| crystal | symmetry | functional | remark | ΔH$_{mix}$ from the Im$\bar{3}$m end members Au and W [meV per atom] |
|---|---|---|---|---|
| Au$_3$W | Fm$\bar{3}$m, No. 225 | DFT-PBE | doubtful: the cell and its end members may not have kept one structure | 513.9 |